DFT results

formula  space group  case  theory  CBM effective mass [m_e]  measured
CaCd2P2  #164  -  HSE06 with spin-orbit coupling where it matters  0.15  -
BiF3 (bismuth fluoride)  #167  -  r2SCAN, without spin-orbit coupling, over all directions  0.61  -
ordered CdTe0.75S0.25  #160  carriers: both  HSE06 with spin-orbit coupling where it matters, over all directions  0.13  -
Ag2ZnSiO4  #7  -  r2SCAN, without spin-orbit coupling, over all directions  0.36  -
Mg3GeTe  #156  -  HSE06 with spin-orbit coupling where it matters, over all directions  0.28  -
InAs7Se12  #26  carriers: electrons  HSE06 with spin-orbit coupling where it matters, over all directions  0.37  -
perovskite potassium tantalum oxide  -  carriers: electrons  HSE06 with spin-orbit coupling where it matters, over all directions  0.47  electron mass = 0.69 m_e (perovskite)
PtGeS  #198  carriers: electrons  HSE06 without spin-orbit coupling, over all directions  1.63  -
K4BaZn6P6  #149  -  r2SCAN, over all directions  0.58  -
Ni2SiO6  #162  -  r2SCAN, without spin-orbit coupling, over all directions  0.57  -
Ba3GeO4  #31  -  r²SCAN  1.30  -
Ca3Ga2Si3O12  #230  -  r2SCAN, without spin-orbit coupling, over all directions  0.45  -
Ca2PbS3  #164  -  r2SCAN+rVV10  1.07  -
ScInSe2  R-3m  -  r2SCAN+rVV10, without spin-orbit coupling, over all directions  0.94  -
Pb3Hf2O9F2  C2/c  -  r2SCAN+rVV10, without spin-orbit coupling, over all directions  0.36  -
ScAlO3 (scandium orthoaluminate)  #194  -  r2SCAN, without spin-orbit coupling, over all directions  1.53  -
GaGeSe  #164  -  HSE06 with spin-orbit coupling where it matters  0.12  -
NaBiSe2  #15  carriers: electrons  HSE06 with spin-orbit coupling where it matters, over all directions  0.16  -
Hf3OS5  #11  -  r2SCAN+rVV10, without spin-orbit coupling, over all directions  0.81  -
AlSi3C3N  #160  -  HSE06 with spin-orbit coupling where it matters, over all directions  0.31  -
Bi12TiO20  I23  carriers: electrons  HSE06 without spin-orbit coupling, over all directions  0.75  -
HgTe (mercuric telluride)  #62  carriers: electrons  HSE06 with spin-orbit coupling where it matters, over all directions  0.23  HgTe (F-43m): electron mass = 0.029 m_e (5.1e+17 carriers per cm³, 300 K, at Fermi level, degenerate n-type, transverse magnetic field thermopower)
TlBiZr2Se6  #148  -  r2SCAN, without spin-orbit coupling, over all directions  2.30  -
MgZn2P2  #164  -  HSE06 with spin-orbit coupling where it matters  0.23  -